ordered Sc0.25Al0.75N (space group P3m1, no. 156), ε_biax = -1% in the (0001) plane by DFT-PBEsol => energy relative to the unstrained cell 2.535 meV/atom, mean in-plane stress, positive in tension -3.583 GPa
CdMgZnSSe2 (space group Cc) by DFT-PBEsol => longitudinal speed of sound in a polycrystal 4.324 km/s, transverse speed of sound in a polycrystal 2.092 km/s, elastic Debye temperature 241.8 K